## Sr2Bi3 (space group C2/m), Sn substituting for Bi (9-fold site), 1 in 15
HSE results
remark: doubtful: it includes the strain energy of another functional's geometry
substitution energy: 0.5 eV

## monoclinic Pt₃Si, substitutional Pb impurity at the Si site, 1 in 8
r²SCAN results
substitution energy: 2.6 eV

## monoclinic zinc sulfide (ZnS) (space group Cm, No. 8), substitutional Si impurity at the S site (site 4 of 5), 1 in 20
PET-OMat-S (machine-learned potential) results
substitution energy: 4.2 eV

## Nb2Ni2GeSi (space group P4mm), Ta substituting for Nb (next to 4 Ge, 4 Nb, 4 Ni and 1 Si), 1 in 8
r²SCAN+SOC results
substitution energy: 0.3 eV

## rhombohedral TaNbVC₂ (space group R3m, No. 160), substitutional P impurity at the C site (next to 3 Ta and 3 V), 1 in 14
HSE results
substitution energy: 1.7 eV

## orthorhombic La₃InO₆ (space group Cmc2₁, No. 36), substitutional S impurity at the O site (site 4 of 4), 1 in 24
r²SCAN+D3(BJ)-ATM results
remark: doubtful: it includes the strain energy of another functional's geometry
substitution energy: 2.4 eV

## hexagonal Zr₃Ti₃Sn₂Si (space group P6̄2m, No. 189), substitutional Mo impurity at the Zr site, 1 in 9
SevenNet-0 (machine-learned potential) results
substitution energy: 0.8 eV

## delta-Al₃Ni₂ (space group P3̄m1, No. 164), substitutional Hg impurity at the Al site (11-fold site), 1 in 18
HSE results
substitution energy: 1.7 eV

## orthorhombic Sn₃Ge₃Si₂ (space group Pmm2, No. 25), substitutional Mn impurity at the Si site (next to 2 Ge and 2 Sn), 1 in 8
r²SCAN results
substitution energy: 0.8 eV

## monoclinic Cd₃Hg₄ZnS₈ (space group Pm, No. 6), substitutional Ga impurity at the Cd site (site 3 of 3), 1 in 6
r²SCAN+D4 results
substitution energy: 0.9 eV

## monoclinic La₅Sn₂O₁₂ (space group C2/m, No. 12), substitutional Tl impurity at the Sn site, 1 in 4
GGA-PBEsol results
substitution energy: 5.0 eV

## triclinic SnGe₆ (space group P1̄, No. 2), substitutional Al impurity at the Sn site, 1 in 4
SG4 results
remark: doubtful: it includes the strain energy of another functional's geometry
substitution energy: 0.2 eV

## monoclinic Y₂Sc₂BBr₅ (space group C2/m, No. 12), substitutional Se impurity at the Br site (next to 3 Sc and 1 Y), 1 in 15
PET-OMAD-S (machine-learned potential) results
substitution energy: -0.1 eV

## CaMgAsO4F (space group C2/c), Na substituting for Ca, 1 in 4
GGA-PBEsol results
substitution energy: 5.5 eV

## triclinic Cd₂ZnTe₃ (space group P1, No. 1), substitutional As impurity at the Te site (site 6 of 6), 1 in 12
r²SCAN results
substitution energy: 1.5 eV

## CoNb3S6 (space group P6322), Sb substituting for Nb (site 1 of 2), 1 in 12
HSE results
remark: doubtful: it includes the strain energy of another functional's geometry
substitution energy: 6.0 eV

## TiNb8 (space group I4/mmm), Ta substituting for Nb (next to 6 Nb and 2 Ti), 1 in 24
r²SCAN+D3(BJ) results
substitution energy: 0.0 eV

## orthorhombic Cr₂Se₂ClI (space group Pmm2, No. 25), substitutional S impurity at the I site, 1 in 4
r²SCAN+rVV10 results
substitution energy: 0.9 eV

## tetragonal Nb₃Si₂ (space group P4/mbm, No. 127), substitutional Mn impurity at the Si site, 1 in 12
vdW-DF-cx results
remark: doubtful: it includes the strain energy of another functional's geometry
substitution energy: 1.7 eV

## tetragonal GaAl₃N₄ (space group P4̄m2, No. 115), substitutional Zn impurity at the Al site (site 2 of 2), 1 in 24
r²SCAN+D3(BJ) results
remark: doubtful: it includes the strain energy of another functional's geometry
substitution energy: 4.8 eV

## pyrite-type GeN₂, substitutional P impurity at the N site, 1 in 16
GGA-PBEsol results
substitution energy: 2.4 eV

## defect chalcopyrite cadmium aluminum selenide, substitutional Ga impurity at the Al site (site 1 of 2), 1 in 10
r²SCAN+rVV10 results
remark: doubtful: it includes the strain energy of another functional's geometry
substitution energy: 0.8 eV

## cubic Ta₃Sn (space group Pm3̄n, No. 223), substitutional Ir impurity at the Sn site, 1 in 8
GGA-PBEsol results
substitution energy: -1.0 eV

## monoclinic In₆GaPAs₆ (space group Cm, No. 8), substitutional S impurity at the As site (site 2 of 6), 1 in 18
r²SCAN results
remark: doubtful
substitution energy: -0.2 eV